Computed values

compound, symmetry, functional, optical absorption per unit volume of a small spherical particle in water between 400 and 700 nm [μm²/μm³], optical absorption per unit volume of a small spherical particle in water between 700 and 1350 nm [μm²/μm³]
trigonal La₂Au₄GeBi, P-3m1, r²SCAN, 15, 5.9
Pd3CuAl2, P4/mmm, r²SCAN, 30, 4.4
orthorhombic Zr₃InS, Cmcm, r²SCAN, 16, 5.4
cubic ScFeZn₄, F-43m, r²SCAN, 14, 4.0